{"compound": "BaSr2Mg2In2(11-20) surface", "space_group": "R-3m, no. 166", "system": "5.2 Å thin film", "method": "GGA-PBEsol", "γ_surf [J m-2]": 0.56}